First-principles data

With r2SCAN+U, we obtain for UFr$_2$Br$_6$ in Fm-3m a theoretical E$_g$ of 1.72 eV. Calculations on AuPbO$_2$ in P-1 with hybrid DFT (HSE06) yield a theoretical E$_g$ of 1.28 eV. With hybrid DFT (HSE06), we obtain for C$_{15}$H$_{18}$N$_2$O$_4$S in P-1 a theoretical E$_g$ of 3.79 eV. With hybrid DFT (HSE06), we obtain for B3N3H12 in Pbcm a theoretical E$_g$ of 7.30 eV. With hybrid DFT (HSE06), we obtain for V$_2$HgRbBr$_8$ in C2/m a theoretical E$_g$ of 0.61 eV. Calculations on Ag$_2$RbF$_6$ in P4/mmm with DFT (r2SCAN) yield a theoretical E$_g$ of 0.00 eV. Calculations on Ti$_4$CeLaNa$_2$O$_{12}$ in C2 with hybrid DFT (HSE06) yield a theoretical E$_g$ of 2.16 eV. Calculations on GaScLa in Pnma with DFT (r2SCAN) yield a theoretical E$_g$ of 0.00 eV. With hybrid DFT (HSE06), we obtain for Hg$_3$B$_2$F$_8$ in R-3m a theoretical E$_g$ of 0.00 eV. With hybrid DFT (HSE06), we obtain for Co2MnPaO6 in P1 a theoretical E$_g$ of 2.67 eV. Calculations on Cs2Ni2PtSe4 in Fmmm with hybrid DFT (HSE06) yield a theoretical E$_g$ of 1.94 eV. With DFT (r2SCAN), we obtain for Yb$_3$Si$_5$ in P-62m a theoretical E$_g$ of 0.00 eV.